{"compound": "TiIr3O8", "space_group": "C2/m", "system": "P = 5 GPa", "method": "LAK", "density of states within about 0.4 eV of the Fermi energy [states/eV per atom]": 0.395}
{"compound": "NbWAl10", "space_group": "P312", "system": "(0001) biaxial strain, ε = +3%", "method": "LAK", "density of states within about 0.4 eV of the Fermi energy [states/eV per atom]": 0.277}